Computed values

When V11Ir (Immm) is calculated with HSE06, the volume is 13.0 Å³ per atom.